At the PBEsol level, a neutral Zn-on-Te antisite in Zn3SSeTe (P3m1) (24-atom cell) shows an average outward breathing displacement of the defect's nearest neighbours of -0.062 Å and a largest host-atom relaxation distance of 0.099 Å.

According to PBEsol, the Ti_Hf[0] defect in trigonal HfTiSO (P3m1, trigonal) (36-atom cell) has an average outward breathing displacement of the defect's nearest neighbours of -0.021 Å and a largest host-atom relaxation distance of 0.048 Å.

According to r2SCAN, a neutral Al vacancy (next to 8 Al, 3 Mo and 1 Ti) in TiMoAl6 (C2/m) (24-atom cell) has an average outward breathing displacement of the defect's nearest neighbours of -0.050 Å and a largest host-atom relaxation distance of 0.206 Å.

At the PBEsol level, a neutral In vacancy (next to 6 Te) in In2GaTe2Se (P3m1) (24-atom cell) shows an average outward breathing displacement of the defect's nearest neighbours of 0.007 Å and a largest host-atom relaxation distance of 0.250 Å.

According to PBEsol, the V_Nb[0] defect in orthorhombic YNbSi4 (Amm2, orthorhombic) (30-atom cell) has an average outward breathing displacement of the defect's nearest neighbours of -0.114 Å and a largest host-atom relaxation distance of 0.184 Å.

At the r2SCAN level, the V_Al[0] defect in cubic BaAl2 (Fd-3m, cubic) (24-atom cell) shows an average outward breathing displacement of the defect's nearest neighbours of 0.184 Å and a largest host-atom relaxation distance of 0.211 Å.

At the PBE level, the Mn_Sn[0] defect in ilmenite-type manganese metastannate (40-atom cell) shows an average outward breathing displacement of the defect's nearest neighbours of -0.134 Å and a largest host-atom relaxation distance of 0.213 Å.

At the PBE+D3(BJ) level, the Vac_Se[0] defect (next to 3 V) in hexagonal VNbSe4 (P-6m2, hexagonal) (24-atom cell) shows an average outward breathing displacement of the defect's nearest neighbours of 0.269 Å and a largest host-atom relaxation distance of 0.696 Å.

At the PBEsol level, the N_C[0] defect in monoclinic BaNCSCl (P21/m, monoclinic) (30-atom cell) shows an average outward breathing displacement of the defect's nearest neighbours of -0.087 Å and a largest host-atom relaxation distance of 0.175 Å.

According to PBEsol, the Si_Ti[0] defect (next to 3 Ge and 7 Si) in monoclinic Ti2GeSi3 (C2, monoclinic) (36-atom cell) has an average outward breathing displacement of the defect's nearest neighbours of 0.047 Å and a largest host-atom relaxation distance of 0.206 Å.

According to PBEsol, the V_Nb[0] defect (next to 4 As and 2 P) in orthorhombic TaNb3AsP3 (Pmm2, orthorhombic) (32-atom cell) has an average outward breathing displacement of the defect's nearest neighbours of -0.082 Å and a largest host-atom relaxation distance of 0.095 Å.

At the PBE level, the Nb_Ta[0] defect (6-fold site) in rhombohedral HfTa2NbC3 (R3m, rhombohedral) (28-atom cell) shows an average outward breathing displacement of the defect's nearest neighbours of 0.012 Å and a largest host-atom relaxation distance of 0.014 Å.

At the r2SCAN level, the V_Pd[0] defect (site 1 of 2) in D024 ThPd3 (32-atom cell) shows an average outward breathing displacement of the defect's nearest neighbours of -0.016 Å and a largest host-atom relaxation distance of 0.135 Å.

According to r2SCAN+rVV10, the V_W[0] defect (next to 6 Te) in hexagonal WSTe (P-6m2, hexagonal) (36-atom cell) has an average outward breathing displacement of the defect's nearest neighbours of -0.093 Å and a largest host-atom relaxation distance of 0.116 Å.

At the PBE level, the V_Al[0] defect (6-fold site) in monoclinic YAl3O6 (C2/m, monoclinic) (30-atom cell) shows an average outward breathing displacement of the defect's nearest neighbours of 0.234 Å and a largest host-atom relaxation distance of 0.417 Å.

At the PBE level, the V_Ge[0] defect in cubic Si7Ge (P-43m, cubic) (32-atom cell) shows an average outward breathing displacement of the defect's nearest neighbours of -0.131 Å and a largest host-atom relaxation distance of 0.131 Å.

According to PBE, a neutral Cr vacancy in CrTaO4 (Cmmm) (under -3% of biaxial strain in the (001) plane ({001} on the underlying tetragonal axes), 24-atom cell) has an average outward breathing displacement of the defect's nearest neighbours of 0.194 Å and a largest host-atom relaxation distance of 0.332 Å.

According to PBE, the Ta_Nb[0] defect in orthorhombic TaNb2C3 (Immm, orthorhombic) (30-atom cell) has an average outward breathing displacement of the defect's nearest neighbours of -0.013 Å and a largest host-atom relaxation distance of 0.014 Å.

At the PBEsol level, the Vac_O[0] defect in tetragonal scheelite bismuth vanadate (I41/a, tetragonal) (24-atom cell) shows an average outward breathing displacement of the defect's nearest neighbours of 0.834 Å and a largest host-atom relaxation distance of 0.848 Å.

At the PBEsol level, the V_Ag[0] defect in rock-salt silver bromide (32-atom cell) shows an average outward breathing displacement of the defect's nearest neighbours of 0.073 Å and a largest host-atom relaxation distance of 0.073 Å.

At the PBEsol level, the Si_C[0] defect (site 3 of 4) in trigonal SnSi3C4 (P3m1, trigonal) (under -1.5% of biaxial strain in the (0001) plane (on the ordered crystal's own axes), 32-atom cell) shows an average outward breathing displacement of the defect's nearest neighbours of 0.220 Å and a largest host-atom relaxation distance of 0.289 Å.

According to r2SCAN, the V_O[0] defect in R-phase bismuth ferrite (40-atom cell) has an average outward breathing displacement of the defect's nearest neighbours of -0.025 Å and a largest host-atom relaxation distance of 0.322 Å.

According to PBEsol, a neutral Cl vacancy in Cs2AgSbCl6 double perovskite (Fm-3m) (30-atom cell) has an average outward breathing displacement of the defect's nearest neighbours of -0.043 Å and a largest host-atom relaxation distance of 0.338 Å.

According to PBEsol, the V_W[0] defect in hexagonal WAl5 (P6322, hexagonal) (36-atom cell) has an average outward breathing displacement of the defect's nearest neighbours of 0.000 Å and a largest host-atom relaxation distance of 0.049 Å.

According to PBEsol, the Ga_P[0] defect (site 3 of 4) in rhombohedral InGa3P4 (R3m, rhombohedral) (32-atom cell) has an average outward breathing displacement of the defect's nearest neighbours of 0.074 Å and a largest host-atom relaxation distance of 0.084 Å.

At the PBE level, the V_Sn[0] defect (site 1 of 3) in hexagonal SnC (tin carbide) (P63mc, hexagonal) (36-atom cell) shows an average outward breathing displacement of the defect's nearest neighbours of 0.270 Å and a largest host-atom relaxation distance of 0.276 Å.

At the PBEsol level, the V_O[0] defect (next to 4 Mg and 2 Zn) in cubic Mg3ZnO4 (Pm-3m, cubic) (32-atom cell) shows an average outward breathing displacement of the defect's nearest neighbours of -0.032 Å and a largest host-atom relaxation distance of 0.223 Å.

At the PBE+D3(BJ) level, the V_Se[0] defect (site 2 of 3) in trigonal Hf2TiSe6 (P-3m1, trigonal) (36-atom cell) shows an average outward breathing displacement of the defect's nearest neighbours of 0.255 Å and a largest host-atom relaxation distance of 0.268 Å.

At the r2SCAN+D3(BJ) level, the Ti_Hf[0] defect (site 1 of 4) in trigonal Hf4TiS2Se8 (P3m1, trigonal) (45-atom cell) shows an average outward breathing displacement of the defect's nearest neighbours of -0.074 Å and a largest host-atom relaxation distance of 0.081 Å.

According to PBEsol, the V_N[0] defect (next to 3 Al and 3 In) in trigonal ScInAlN3 (P3m1, trigonal) (24-atom cell) has an average outward breathing displacement of the defect's nearest neighbours of 0.034 Å and a largest host-atom relaxation distance of 0.144 Å.

At the PBE level, the V_Sr[0] defect in cubic strontium chromite (40-atom cell) shows an average outward breathing displacement of the defect's nearest neighbours of 0.011 Å and a largest host-atom relaxation distance of 0.086 Å.

At the PBEsol level, the Al_Zr[0] defect (site 2 of 3) in rhombohedral Zr5Al2C3 (R-3m, rhombohedral) (30-atom cell) shows an average outward breathing displacement of the defect's nearest neighbours of -0.009 Å and a largest host-atom relaxation distance of 0.082 Å.